DFT results

crystal; space group; system; theory; result
GaTe (gallium telluride); R3m, no. 160; nanosheet, 4 layers; PET-MAD-S 1.6+D3(BJ) (machine-learned potential); cleavage energy 0.28 J/m²
(11-20)-oriented Bh CoPt surface; P-6m2, no. 187; 8.0 Å film; MEAM (force field); surface energy 2.31 J/m²
MgZnSe2; P3m1; (11-20) surface, 6.1 Å film; PET-OMAD-S (machine-learned potential); surface energy 0.40 J/m²
(001)-oriented C54 TiGe2 surface; -; 8.7 Å film; optB88-vdW; density of states within about 0.2 eV of the Fermi level 0.923 states/eV per atom
(11-20)-oriented In2 N1 P1 surface; P3m1, no. 156; 5.8 Å film; PBE; electron affinity 4.62 eV
InAlO3 (indium aluminum oxide); R3m, no. 160; (11-20) surface, 9.7 Å film; LDA; electron affinity 4.74 eV
KInTe2 (potassium indium telluride); I4/mcm, no. 140; neutral vacancy on the Te sublattice, 32-atom cell; mBJ; "calculated widest gap near the Fermi level 1.228 eV; calculated gap between filled and empty levels 1.228 eV"
Cd5 S2 Se1 Te2; Cm, no. 8; -; HSE06; "calculated widest gap near the Fermi level 0.864 eV; calculated gap between filled and empty levels 0.864 eV"